DFT results

Q: What does r2SCAN+rVV10 give for SiBr4/m-HfO2(-111) (clean surface) (0.76 intact molecules per nm²) (remark: at best metastable, as a reacted form is lower in r2SCAN+rVV10; a bond of the surface opens)?
A: The E_def(surface) is 1.37 eV, the energy cost of distorting the adsorbate from its free geometry to its adsorbed geometry is 1.94 eV, the interaction energy between the deformed adsorbate and the deformed surface is -4.66 eV, the nonlocal vdW term of the adsorption energy is -0.59 eV, the zero-point energy change upon adsorption (ΔZPE) is 0.02 eV and the highest harmonic wavenumber of the adsorbate is 710 cm-1.